Computed values

crystal  space group  functional  remark  mixing energy relative to La2PbSnO6 and Bi2PbSnO6 in the R3 structure [meV/atom]
LaBiPbSnO6  R3  PBEsol  doubtful: the cell and its end members may not have kept one structure  4.781